According to r²SCAN, YTaFe₄ [F-43m] has a logarithmic volume derivative of the magnetic moment of 1.11 and a bulk modulus (K) of 130 GPa. According to r²SCAN, Gd₈Rh₅C₁₂ [C2/m] has a logarithmic volume derivative of the magnetic moment of 0.05 and a bulk modulus (K) of 110 GPa.